Computed values

compound	symmetry	case	theory	remark	result	experiment
Mg2Zn3Te5	I-4m2	+0.75% uniaxial strain along [110]	DFT-r2SCAN	-	mean transverse strain -0.277 %	-
τ-manganese aluminum	P4/mmm, no. 123	-	DFT-PBEsol	-	density of states within about 0.2 eV of the Fermi level 0.539 states/eV per atom; mean Fermi velocity 4.631 10⁵ m/s; spin polarisation near the Fermi level -39.04 %; largest spin moment on one atom 2.314 μB	MnAl (τ, P4/mmm): ordered moment = 1.94 μB (for Mn)
SnHfO$_{3}$	R3m, no. 160	-	r²SCAN+rVV10	-	volume 14.2 Å³ per atom	-
B$_{2}$NP	P-4m2, no. 115	at 4 GPa	DFT-HSE06	-	change in volume -1.598 %	-
Ga$_{2}$NAs	R3m, no. 160	at 12 GPa	DFT-r2SCAN	-	change in volume -9.210 %	-
ZrMoZn$_{6}$	P4/mmm, no. 123	-	DFT-PBEsol	-	density of states within about 0.2 eV of the Fermi level 0.651 states/eV per atom; shear modulus (Hill average) 29.62 GPa; Young's modulus (Hill average) 81.99 GPa; elastic constant C11 168.8 GPa; elastic constant C12 109.9 GPa; elastic constant C13 94.15 GPa	-
Ta$_{3}$Mo$_{3}$Pt$_{2}$	R32, no. 155	-	DFT (LDA)	-	energy of formation -0.33 eV per atom	-
MnCo$_{5}$Sb	P4/mmm, no. 123	-	DFT-r2SCAN	doubtful: it relaxed to a cell whose proportions differ from the given one's by over 8%	net moment 1.68 μB per atom	-
Mo$_{5}$Sn	Cmmm, no. 65	-	DFT-r2SCAN	-	energy of formation 0.16 eV per atom	-
Ga4As2BiP	I-4	-	PET-OMat-S (machine-learned potential)	without LO-TO splitting	top optical phonon 308 cm⁻¹	-
ordered Ta$_{5}$Mo$_{0.5}$W$_{0.5}$	C2/m, no. 12	-	DFT (LDA)	-	density of states within about 0.4 eV of the Fermi level 1.135 states/eV per atom	-
CuInAl$_{3}$GaO$_{8}$	R3m, no. 160	-1% isotropic strain within the (0001) plane	DFT (LDA)	doubtful: the gap is so narrow that the bands may be crossed or inverted	calculated band gap 0.04 eV	-